DFT results

Crystal  Symmetry  System  Functional  Remark  Electron affinity [eV]
orthorhombic MnSmCsSe3  #63  (010) facet, Cs termination above 2 Se, from the bulk band edges  r2SCAN+rVV10  4f levels left out  1.41
orthorhombic As2S5  #43  (100) facet, AsS termination above S, from the bulk band edges  r2SCAN+rVV10  -  4.36
triclinic Cs2NiN4O12  #2  (010) facet, half a plane of O termination above half a plane of O, half a plane of O, N, half a plane of O and N, from the bulk band edges  HSE06  -  3.32
cubic Na3SbO3  #217  (110) facet, Na termination above O and Sb, from the bulk band edges  HSE06  -  0.77
monoclinic VUCsO6  #14  (100) facet, Cs termination above O, from the bulk band edges  HSE06  -  2.39
orthorhombic Zn2CsHP2O8  #64  (110) facet, O (out of PO) termination above O, P (out of PO) and O, from the bulk band edges  HSE06  -  2.61
monoclinic GaBa2LiS4  #11  (001) facet, Ba termination above S, from the bulk band edges  HSE06  -  1.53
tetragonal Al3Fe  #136  (101) facet, Al termination above Al and Al, from the bulk band edges  HSE06  -  3.53